Calculated properties

| formula | space group | theory | magnetization M [μ_B/atom] |
|---|---|---|---|
| orthorhombic LaIrIn<sub>4</sub> | Cmcm | r2SCAN | 0.00 |
| tetragonal LaY<sub>4</sub>Ag<sub>5</sub> | P4/mmm | r2SCAN | 0.00 |